rhombohedral sodium azide, (10-10)-oriented surface, 7.4 Å thick layer; HSE06; CBM depth below vacuum 2.35 eV
trigonal ZrP2O6F2 (P-3m1), sheet, 3 layers thick; rVV10; CBM depth below vacuum 3.95 eV
rhombohedral titanium(IV) sulfide (TiS2) (R3m), sheet, 5 layers thick; HSE06+D3(BJ) (remark: doubtful: this k-mesh is coarse for a metal); CBM depth below vacuum 5.73 eV
InAl3BAs5 (R3m), (11-20) surface, 3.9 Å film; HISS; CBM depth below vacuum 3.62 eV
tetragonal vanadium(III) oxyfluoride (VOF) (P4_12_12), (001)-oriented surface, 4.6 Å thick layer; r2SCAN; CBM depth below vacuum 3.42 eV
La2GaN3 (C2/c), (001) surface, 5.9 Å film; r2SCAN; CBM depth below vacuum 2.10 eV
Pb3O4 (Pbam), (100) surface, 13.6 Å film; LDA; CBM depth below vacuum 5.21 eV
RbTlCdSe2 (C2/m), (010) surface, 6.6 Å film; HISS; CBM depth below vacuum 2.12 eV
CuAlSSe (Cc), (010) surface, 15.3 Å film; HISS; CBM depth below vacuum 3.38 eV
BaCaCdAs2 (Cmc21), (100) surface, 4.4 Å film; LDA; CBM depth below vacuum 2.15 eV
monoclinic germanium ditelluride (GeTe2) (C2/c), (001)-oriented surface, 20.1 Å thick layer; HSE06 (remark: doubtful: this k-mesh is coarse for a metal); CBM depth below vacuum 4.87 eV
monoclinic FeBi2F8 (C2/m), (001)-oriented surface, 8.8 Å thick layer; r2SCAN; CBM depth below vacuum 1.90 eV
KMnF3, (100) film, about 9 Å thick, with Br for the outermost F; HSE12; CBM depth below vacuum 2.91 eV
orthorhombic silicon monotelluride (SiTe) (Cmc2_1), sheet, 3 layers thick; rVV10; CBM depth below vacuum 4.36 eV
orthorhombic SrCaMgAsSb (Cmc2_1), (110)-oriented surface, 8.7 Å thick layer; HSE06; CBM depth below vacuum 2.12 eV
trigonal SrCa2O3 (P-3m1), (10-10)-oriented surface, 9.0 Å thick layer; TPSS; CBM depth below vacuum 2.16 eV
trigonal MgPb2S3 (P-3m1), (10-10)-oriented surface, 13.8 Å thick layer; LDA; CBM depth below vacuum 4.02 eV
monoclinic YAgSnTe3 (P2_1/m), (100)-oriented surface, 8.5 Å thick layer; HISS+SOC; CBM depth below vacuum 3.58 eV
rhombohedral cesium dibromoiodate(I) (CsIBr2) (R-3m), (11-20)-oriented surface, 9.6 Å thick layer; vdW-DF3-opt1; CBM depth below vacuum 4.27 eV
rhombohedral BeZn4S5 (R3m), (11-20)-oriented surface, 7.4 Å thick layer; PBEsol; CBM depth below vacuum 3.40 eV
alpha-cristobalite beryllium difluoride (P4_12_12), (001)-oriented surface, 9.9 Å thick layer; LDA; CBM depth below vacuum 3.04 eV
tetragonal BeSiSb2 (I-42d), (110)-oriented surface, 12.3 Å thick layer; r2SCAN; CBM depth below vacuum 4.69 eV
monoclinic Ga5P4Sb (Cm), (010)-oriented surface, 7.9 Å thick layer; mBEEF; CBM depth below vacuum 4.10 eV
rhombohedral Cs3K2AuAs2 (R-3m), (11-20)-oriented surface, 11.9 Å thick layer; PBEsol; CBM depth below vacuum 1.80 eV